DFT results

| crystal | symmetry | case | method | remark | result |
|---|---|---|---|---|---|
| Ag3BiS4 | I-42m, No. 121 | lattice fixed to that of Ag3BiSe4 | HSE06 | doubtful | computed E_g 0.41 eV |
| SiP | R3m, No. 160 | +3% axial strain along [1-100] at fixed cross-section | r²SCAN+D3(BJ) | - | E_strain 10.42 meV/atom; uniaxial stress (+ tensile, − compressive) 5.414 GPa |
| RuAl7 | Fmmm | - | PET-OMat-S (machine-learned potential) | without LO-TO splitting | highest optical phonon frequency at Γ 353 1/cm |
| PtClBr3 | Cc | - | rVV10 | doubtful | conduction-band effective mass 1.84 m0 |
| Ca2VAsO7 | Cm, No. 8 | +1% axial strain along [100] at fixed cross-section | r²SCAN | - | average distance from each atom to its closest neighbor 1.805 Å; shortest V–neighbor distance in the first coordination shell 1.688 Å; longest V–neighbour distance in the first coordination sphere 1.789 Å |
| B3P2Sb | P-4m2, No. 115 | - | PBEsol | without LO-TO splitting | highest optical phonon frequency at Γ 746 1/cm |
| ordered Ga0.4Al0.6P0.8As0.2 | Imm2, No. 44 | +2.4% (010) biaxial strain | PBEsol | - | lowest zone-centre optic mode frequency (negative when imaginary) 74.51 1/cm |
| Mg2Cd3S5 | R3m | +0.75% biaxial strain in the (0001) plane | MS1 | - | E_strain 0.762 meV/atom; average in-plane stress (tensile positive) 0.784 GPa |